We ran hybrid DFT (HSE06) on a substitutional zirconium atom (Zr$_\text{Si}$) in elemental silicon-I (neutral, Zr relaxed off the site) (remark: from a small supercell, whose images affect the defect strongly) and found that its length of each of the 3 shortest Zr–Si contacts, counting neighbors of Zr and of its unrelaxed position is 2.53 Å, its Zr–Si bond-stretching force constant k (3 closest Si among the neighbours of Zr and of its original site) is 9.9 eV/Å², its Zr–Si distance (4th nearest Si among the neighbors of Zr and of its original site) is 2.87 Å and its stretching constant k(Zr–Si) for the 4th nearest Si among atoms neighboring Zr or its starting site is 3.4 eV/Å².